DFT results

- OH-terminated amorphous HfO2 (6.7 OH nm⁻²), (cyclopentadienyl)tris(dimethylamido)hafnium adsorbed on a full inhibitor layer of trimethoxy(phenyl)silane (bound by SiPh(OMe)3 + H* → SiC8H11O2* + CH4O; 2.5 per nm²), 1.19 nm² surface unit cell: transition-state theory on ωB97M-V//r2SCAN+rVV10 (remark: not checked against measurements; one patch of a glass that a learned potential made; with estimated vibrations) Arrhenius activation energy for molecular desorption (250 °C) 0.80 eV, log10 of the first-order rate constant for molecular desorption in s⁻¹ at 150 °C 9.6, log10 of the first-order rate constant for molecular desorption in s⁻¹ at 250 °C 11.4, log10 of the first-order rate constant for molecular desorption in s⁻¹ at 350 °C 12.6